{"compound": "half-Heusler TiPdGe", "system": "(110) in-plane biaxial strain of -1.5%", "method": "PBEsol", "remark": "without LO-TO splitting", "highest optical phonon frequency at Γ [cm⁻¹]": 263}
{"compound": "WVN2", "space_group": "P-6", "method": "PET-MAD-S 1.6 (machine-learned potential)", "remark": "without LO-TO splitting", "highest optical phonon frequency at Γ [cm⁻¹]": 627}